Formula	Symmetry	System	Functional	Remark	Result
amorphous In-Zn-O with In:Zn = 2:1	-	O atom (bonded to 2 In and 2 Zn; 3.75 Å from the defect) at interstitial H (charge +1; as a hydroxyl; nearest metals Zn at 2.4 Å, Zn at 2.5 Å, Zn at 2.5 Å, In at 2.8 Å and Zn at 2.9 Å)	LAK on r2SCAN geometries	such values missed their lab check; a learned potential made the glass	¹⁷O QCC (C_Q) 1.44 MHz
SiH3(NMe2) adsorbed on AlN(10-10), with one OH on each top Al and one H on each top N	-	coverage 1.08 per nm², intact	r2SCAN+rVV10	the surface is metastable, as it has a lower form	slab deformation energy 0.11 eV; adsorbate preparation energy 0.01 eV; interaction term of the adsorption energy, with adsorbate and surface in their deformed geometries -0.68 eV; E_ads,nl (nonlocal dispersion part of the adsorption energy) -0.29 eV
single adatom of Cr at a step of type A (square microfacet) on Ag(111)	-	-	transition-state theory on PBEsol with r2SCAN+rVV10's prefactor	the same calculation in r2SCAN+rVV10 missed its lab check on barriers	hop frequency per pathway for crossing the descending step at 25 °C 2100 s⁻¹; hop frequency per pathway for crossing the descending step at 100 °C 130000 s⁻¹; hop frequency per pathway for crossing the descending step at 250 °C 1.5e+07 s⁻¹; hop frequency per pathway for crossing the descending step at 400 °C 2.1e+08 s⁻¹
vapor-phase Co(SiH3)(CO)3 splitting into neutral Co(SiH3)(CO)2 and CO fragments	-	-	CCSD(T)//ωB97X-D3(BJ)	not checked against measurements; some of this molecule's thresholds have a large triples correction; a ground state's spin is unsure	D_0 2.22 eV
HfC	Fm-3m, No. 225	Mn diffusion by exchange with a vacancy, on C's site, paired with a vacancy of C	RPBE on r2SCAN geometries	not checked against measurements	E_b(solute–vacancy), with E_b > 0 for attraction 0.25 eV
clean (100) surface of TiN	-	surface Ti atom (bonded to 5 N, and to I of the adsorbate; 0.1 Å below the adsorbate-free surface's top heavy atom) beside intact adsorbed HI, coverage 0.86 per nm²	r2SCAN on r2SCAN+rVV10 geometries	at best metastable, as a reacted form is lower	Ti Bader charge (ground state) 1.80 e; atoms-in-molecules (AIM) charge on Ti with the core vacancy present and its charge counted 1.43 e
HfZrO4	Pc, No. 7	defect pair of an O vacancy defect and a La atom occupying a Hf lattice site, polar orthorhombic phase, Hf and Zr in alternate (001) planes, charge +2, spin 1/2, on the O site with 2 Hf and 1 Zr at a mean 2.11 Å, about C1 symmetry, nucleus: Zr with 7 O at 2.03 to 2.28 Å, 2.28 Å from the atom with the most spin	DD-PBE0 on HSE06 geometries	the defect's images may have set the spin's place; the isotropic part lacks core polarization	⁹¹Zr dipolar hyperfine term T (A∥ = a_iso + 2T) -0.55 MHz
interstitial H in amorphous Ga-Sn-Zn oxide (Ga:Sn:Zn = 1:2:4)	-	mean over sites	HISS + transition-state theory with r2SCAN prefactors	a learned potential made the glass; not checked against measurements; a larger cell would probably lower r2SCAN's barrier at some sites	log10(k/s⁻¹) for the lowest-barrier M–H → hydroxyl conversion at 100 °C, q = -1 -0.6; log10(k/s⁻¹) for the lowest-barrier M–H → hydroxyl conversion at 250 °C, q = -1 3.4; log10(k/s⁻¹) for the lowest-barrier M–H → hydroxyl conversion at 400 °C, q = -1 5.7
hexagonal La2O3	-	defect pair of a Zr atom occupying a La lattice site and a N atom occupying an O lattice site, charge +3, at a 4-fold site of O, C1 symmetry, local vibrational mode: the only one found about its light atoms, mainly a stretch of O-N	RPBE at r2SCAN's lattice	its lab check passed, but had no case like this	harmonic frequency ω 1024 cm⁻¹
Sb diffusion along the Σ5(210)[001] STGB in fcc Rh	-	-	r²SCAN	this method missed its lab check	segregation energy, E_seg, with respect to the most stable bulk site in Rh (negative for attraction) -0.76 eV
short-circuited capacitor of tetragonal P4mm PbTiO3(001) with Co-terminated CoAl(001) electrodes	-	16 cation planes thick, ending in TiO2 below and PbO above, CsCl-type CoAl strained to fit the film, abrupt single-domain model, polarized away from the top interface, planes counted from the interface that the polarization points away from	r2SCAN+rVV10	not checked against measurements	average atoms-in-molecules (AIM) charge per cation in cation layer 13 1.43 e; average atoms-in-molecules (AIM) charge per cation in cation layer 14 2.29 e; average atoms-in-molecules (AIM) charge per cation in cation layer 15 1.43 e; average atoms-in-molecules (AIM) charge per cation in cation layer 16 1.97 e
In substituting for one Ti atom 1.3 Å beneath the Si-terminated (021) surface of C49-TiSi2	-	axes a < c < b, In relaxes off the site	rev-vdW-DF2	the real surface would probably be partly covered by its own adatoms	h_In above the clean-surface top atomic plane 0.35 angstrom; off-site relaxation distance of indium 1.65 angstrom; In–Si nearest-neighbour distance 2.71 angstrom; q_Bader(In) 0.39 e; largest host-lattice atomic displacement u_max 0.45 angstrom
hydroxylated (-111) face of monoclinic-phase ZrO2 bearing 4.5 bridging OH groups per square nanometer	-	surface O atom (bonded to H and Zr; accepting an H bond from N; 0.4 Å above the adsorbate-free surface's top heavy atom) beside intact adsorbed benzotriazole, coverage 0.75 per nm²	PBEsol ΔSCF on r2SCAN+rVV10 geometries	its lab check passed, but had no case like this; at best metastable, as a reacted form is lower; a bond of the surface opens	O 1s core ionization energy (relative to the vacuum level of the surface with no adsorbate, calibrated using one experimental peak) 536.05 eV; ΔBE(O 1s) vs. the substrate peak 1.22 eV
ZrC	Fm-3m, No. 225	Os atom occupying a C lattice site	PBEsol on r2SCAN geometries	not checked against measurements	defect formation energy of dissolved Os, carbon chemical potential from diamond, Os from its bulk 7.35 eV
amorphous phase of Ga2O3	-	one Ar atom, at one cell's lowest site, centred 2.38 Å from the nearest atom of the undisturbed glass, closest contact Ar to O 2.64 Å	r2SCAN+rVV10	not checked against measurements; a learned potential made the glass	E(host + dissolved gas) − E(host) − E(free gas) 0.72 eV; E_sol(with ZPE) − E_sol(without ZPE) 0.03 eV
reaction Pt(CH3)2(CO)2* → Pt(CH3)2(CO)* + CO* on Si-terminated PtSi(011) (axes b < a < c) precovered with 2.5 H per nm²	-	1.58 nm² cell	harmonic transition-state theory on r2SCAN+rVV10//rev-vdW-DF2	the same calculation in rev-vdW-DF2 missed its lab check on clean surfaces' barriers; it may split as it lands; only an estimate, as no saddle converged; may be too fast, as any rise to the separated fragments isn't counted	decadic logarithm of the forward rate coefficient in s⁻¹ at 200 °C 9.8; decadic logarithm of the forward rate coefficient in s⁻¹ at 300 °C 10.3; decadic logarithm of the forward rate coefficient in s⁻¹ at 400 °C 10.7
MoF6* → MoF5* + F* on Mo(321) already carrying 10.8 × 10¹⁴ O adatoms/cm²	-	1.11 nm² cell	RPBE//rev-vdW-DF2	the layer rearranges into a higher form than its reference, and a lower one may exist; further bonds break past the saddle	apparent activation barrier, referenced to the gas-phase reactant -0.04 eV
wurtzite ZnO	P63mc, No. 186	interstitial Fe diffusion, path: the lowest for long-range travel within one plane, charge +2	r²SCAN	a rival form or path lies close; the supercell may bias an open shell's anisotropy; not checked against measurements	lowest principal value of the elastic dipole difference, saddle point minus orientation-averaged ground state (positive = expansive) 1.0 eV; ΔP_2 (ΔP_1 ≤ ΔP_2 ≤ ΔP_3), principal values of the saddle-point elastic dipole minus the orientation-averaged ground-state dipole, positive = expansive 3.1 eV; highest principal value of the activation elastic dipole tensor (saddle point minus orientation-averaged ground state, positive for expansion) 4.0 eV
Pd2Si	P-62m, No. 189	Hf diffusion by exchange with a vacancy, on Pd's site, paired with a vacancy of Pd	RPBE on r2SCAN geometries	not checked against measurements; the whole cell distorts, so it may depend on the cell's size	E_b(solute–vacancy), with E_b > 0 for attraction 0.08 eV
surface reaction NiCl2_ad → NiCl_ad + Cl_ad on Si-terminated NiSi2(111) in the presence of 15.6 coadsorbed Ni per nm²	-	1.15 nm² cell	rev-vdW-DF2	this method puts whole depositions too far uphill	energy change of the surface reaction, each species adsorbed on its own 0.33 eV
substitutional Ti on the Al site at the Al3Sc(111)/Ru(0001) coincidence interface	-	substituting on the most open Al site, one solute atom per 0.87 nm², matched at 3:13 surface cells, rotated by 16.1°, Ru strained by 2.7% and 2.7%	r²SCAN	not checked against measurements; an idealized interface, with no sites tried inside the Ru	segregation energy from substitutional solution in the Al3Sc bulk (negative when the solute is bound) 0.04 eV
polar orthorhombic HfO2	Pca21, No. 29	Mn interstitial	r2SCAN with HSE06 band edges	a lower state may be missing; less sure for a partly filled d or f shell; a charge may not be stable; the host's gap may be too narrow	E(+/0) - E_VBM 4.29 eV; E_CBM - E(+/0) 1.79 eV; E(0/−) - E_VBM 4.43 eV; E_CBM - E(0/−) 1.65 eV; E(−/2−) - E_VBM 5.33 eV; E_CBM - E(−/2−) 0.76 eV
silyl-transfer reaction WO2Cl2 + Si2Cl6 → WO2(SiCl3)Cl + SiCl4 in the gas phase	-	-	transition-state theory with Eckart tunneling on ωB97M-V//ωB97X-D3(BJ)	not checked against measurements	log10 of the reaction efficiency k/k_coll at 100 °C in the high-pressure limit -39.2; log10 of the reaction efficiency k/k_coll at 200 °C in the high-pressure limit -32.3; log10 of the reaction efficiency k/k_coll at 300 °C in the high-pressure limit -27.8; log10 of the reaction efficiency k/k_coll at 400 °C in the high-pressure limit -24.6
rhombohedral LiNbO3	R3c, No. 161	K interstitial, with the pure elements as reservoirs	rev-vdW-DF2 with HSE06 band edges	a lower state may be missing; the guest may have taken a host atom's site; not checked against measurements	formation energy with the Fermi level at midgap -0.40 eV; equilibrium charge state for a mid-gap Fermi level 1 e